DFT results

Compound & System & Method & Remark & Result \\
\hline
reaction (CH3)2NNH2* → N(CH3)2* + NH2* on Mo(110) precovered with 4.5 N(CH3)2 per nm² & supercell area of 1.12 nm² & harmonic transition-state theory on rev-vdW-DF2 & this method missed its lab check on clean surfaces' barriers; the layer rearranges into a higher form than its reference, and a lower one may exist; only an estimate, as no saddle converged; may be too fast, as any rise to the separated fragments isn't counted & log10 of the forward rate constant in s⁻¹ (200 °C) 8.8; log10 of the forward rate constant in s⁻¹ (300 °C) 9.7; log10 of the forward rate constant in s⁻¹ (400 °C) 10.3 \\
adsorbed MoO2Br2 reacting with adsorbed Si to give adsorbed MoO2Br plus adsorbed SiBr on the Si-terminated (112) surface of tetragonal MoSi2 precovered with 16.9 Si per nm² & supercell area of 1.24 nm² & harmonic transition-state theory on rev-vdW-DF2 & this method missed its lab check on clean surfaces' barriers; the surface itself rearranges; the layer rearranges into a lower form than its reference; the layer has a lower arrangement that the search missed; may be too fast, as any rise to the separated fragments isn't counted & log10 of the forward rate constant in s⁻¹ (200 °C, per site at unit coverages) 5.1; log10 of the forward rate constant in s⁻¹ (300 °C, per site at unit coverages) 6.2; log10 of the forward rate constant in s⁻¹ (400 °C, per site at unit coverages) 7.0 \\
conversion of adsorbed N2H4 to adsorbed NH2NH plus adsorbed hydrogen on Ru(10-15) covered beforehand by 1.2 DMPD per nm² & 1.69 nm² cell, dmpd: 2,4-dimethylpentadienyl & harmonic transition-state theory on RPBE//rev-vdW-DF2 & - & log10 of the forward rate constant in s⁻¹ (200 °C) 7.8; log10 of the forward rate constant in s⁻¹ (300 °C) 8.8; log10 of the forward rate constant in s⁻¹ (400 °C) 9.5; log10 of the backward rate constant in s⁻¹ (300 °C, per site at unit coverages) 3.6 \\
the reaction Ir(MeCp)(cod)* + O* → Ir(MeCp)* + cyclo[CH(O)CH2CH2CHCHCH2CH2CH]* on Ir(100) & cod: 1,5-cyclooctadiene & harmonic transition-state theory on optB88-vdW//rev-vdW-DF2 & the same calculation in rev-vdW-DF2 missed its lab check on barriers; the path may rise further; only an estimate, as no saddle converged; further bonds break past the saddle & log10 of the forward rate constant in s⁻¹ (200 °C, per site at unit coverages) -7.5; log10 of the forward rate constant in s⁻¹ (300 °C, per site at unit coverages) -3.7; log10 of the forward rate constant in s⁻¹ (400 °C, per site at unit coverages) -1.0; log10 of the backward rate constant in s⁻¹ (300 °C, per site at unit coverages) -28.2 \\
the reaction Al(CH2CHCH2)(C2H5)* → Al(CH2CHCH2)* + C2H5* on Al-terminated NiAl(100) & - & harmonic transition-state theory on rev-vdW-DF2 & this method missed its lab check on barriers; the barrier may be far too high, as the path may not begin at the reactant's lowest pose & log10 of the forward rate constant in s⁻¹ (200 °C) 1.8; log10 of the forward rate constant in s⁻¹ (300 °C) 3.6; log10 of the forward rate constant in s⁻¹ (400 °C) 4.9; log10 of the backward rate constant in s⁻¹ (300 °C, per site at unit coverages) 2.2 \\
reaction C2H4* → 2 CH2* on Al/Cu-terminated η2-CuAl(001) (axes b < c < a) & - & harmonic transition-state theory on rev-vdW-DF2 & this method missed its lab check on barriers; a much lower path may exist & log10 of the forward rate constant in s⁻¹ (200 °C) -10.9; log10 of the forward rate constant in s⁻¹ (300 °C) -6.7; log10 of the forward rate constant in s⁻¹ (400 °C) -3.7; log10 of the backward rate constant in s⁻¹ (300 °C, per site at unit coverages) -4.2; log10 of the reaction probability per collision from the gas (300 °C) -11.7 \\
reaction Rh(EtCp)(chd)* → Rh(cyclo[CH2CHCHCHCHCH])(EtCp)* + H* on Rh(111) precovered with 7.6 O per nm² & 1.57 nm² cell, chd: 1,3-cyclohexadiene & harmonic transition-state theory on rev-vdW-DF2 & this method missed its lab check on clean surfaces' barriers; the layer rearranges into a lower form than its reference; includes a transfer of charge that depends on the cell, and is probably overstated; the layer has a lower arrangement that the search missed; counts from the reactant's rearranged layer; the top may be too high, as its layer is in a higher form than the reactant's; the search may have missed a lower arrangement of the layer; may be too fast, as any rise to the separated fragments isn't counted & log10 of the forward rate constant in s⁻¹ (200 °C) 10.4; log10 of the forward rate constant in s⁻¹ (300 °C) 10.8; log10 of the forward rate constant in s⁻¹ (400 °C) 11.0 \\
reaction AlH3(N(CH3)3)* → AlH2(N(CH3)3)* + H* on Al-terminated θ-CuAl2(001) precovered with 1.1 iPr-amd per nm² & 1.83 nm² cell, iPr-amd: N,N'-diisopropylacetamidinate & harmonic transition-state theory on RPBE//rev-vdW-DF2 & the saddle is mainly another motion than the bond's breaking; may be too fast, as any rise to the separated fragments isn't counted & log10 of the forward rate constant in s⁻¹ (200 °C) 7.4; log10 of the forward rate constant in s⁻¹ (300 °C) 8.5; log10 of the forward rate constant in s⁻¹ (400 °C) 9.3; log10 of the reaction probability per collision from the gas (300 °C, if the layer doesn't block it) -6.1 \\
reaction Ni(CH2CHCH2)(Cp)* → Ni(cyclo[CCHCHCHCH])(CH2CHCH2)* + H* on Si-terminated NiSi2(111) precovered with 5.2 CH2CHCH2 per nm² & supercell area of 1.15 nm² & harmonic transition-state theory on RPBE//rev-vdW-DF2 & the surface itself rearranges; the layer rearranges into a lower form than its reference; the layer has a lower arrangement that the search missed; the saddle has no imaginary mode on a rigid slab; counts from the reactant's rearranged layer; the search may have missed a lower arrangement of the layer; a lower path may have been missed; may be too fast, as any rise to the separated fragments isn't counted; the reactant is unbound in this method, so this means little & log10 of the forward rate constant in s⁻¹ (200 °C) -17.7; log10 of the forward rate constant in s⁻¹ (300 °C) -12.6; log10 of the forward rate constant in s⁻¹ (400 °C) -8.9 \\
reaction TiCp2* → Ti(cyclo[CCHCHCHCH])(Cp)* + H* on Si-terminated C49-TiSi2(021) (axes a < c < b) & - & harmonic transition-state theory on rev-vdW-DF2 & this method missed its lab check on barriers; the surface itself rearranges & log10 of the forward rate constant in s⁻¹ (200 °C) 11.6; log10 of the forward rate constant in s⁻¹ (300 °C) 11.9; log10 of the forward rate constant in s⁻¹ (400 °C) 12.0; log10 of the backward rate constant in s⁻¹ (300 °C, per site at unit coverages) 1.2 \\
elementary step SiHCl3(ads) → SiCl3(ads) + H(ads) on PF3-precovered (2.9 nm⁻²) δ-Ni2Si(100) with Ni termination, indexed in the b < a < c setting & supercell area of 1.05 nm² & harmonic transition-state theory on optB88-vdW//rev-vdW-DF2 & the same calculation in rev-vdW-DF2 missed its lab check on clean surfaces' barriers; the layer rearranges into a higher form than its reference, and a lower one may exist; an adsorbed state may be short-lived; it may split as it lands & log10 of the forward rate constant in s⁻¹ (200 °C) 12.9; log10 of the forward rate constant in s⁻¹ (300 °C) 12.9; log10 of the forward rate constant in s⁻¹ (400 °C) 13.0 \\
SiFI* → SiI* + F* on Co/Si-terminated CoSi2(110) & - & harmonic transition-state theory on rev-vdW-DF2 & this method missed its lab check on barriers & log10 of the forward rate constant in s⁻¹ (200 °C) 3.9; log10 of the forward rate constant in s⁻¹ (300 °C) 5.4; log10 of the forward rate constant in s⁻¹ (400 °C) 6.5; log10 of the backward rate constant in s⁻¹ (300 °C, per site at unit coverages) 4.5 \\
CHCHN_ad → HCN_ad + CH_ad on NiSi(010) (Ni/Si-term., b < a < c) & - & harmonic transition-state theory on optB88-vdW//rev-vdW-DF2 & the same calculation in rev-vdW-DF2 missed its lab check on barriers; the barrier may be too low, as DFT didn't follow the whole path & log10 of the forward rate constant in s⁻¹ (200 °C) -0.2; log10 of the forward rate constant in s⁻¹ (300 °C) 2.2; log10 of the forward rate constant in s⁻¹ (400 °C) 3.8; log10 of the backward rate constant in s⁻¹ (300 °C, per site at unit coverages) 2.6 \\
the reaction cyclo[C(CH2CH3)CH2CH2CH2CH]* → cyclo[C(CH2CH3)CH2CH2CHCH]* + H* on Al-terminated Ni2Al3(10-11) & - & harmonic transition-state theory on r²SCAN+rVV10//rev-vdW-DF2 & the same calculation in rev-vdW-DF2 missed its lab check on barriers & log10 of the forward rate constant in s⁻¹ (200 °C) 3.6; log10 of the forward rate constant in s⁻¹ (300 °C) 5.3; log10 of the forward rate constant in s⁻¹ (400 °C) 6.5; log10 of the backward rate constant in s⁻¹ (300 °C, per site at unit coverages) 3.8; log10 of the reaction probability per collision from the gas (300 °C) 0.0 \\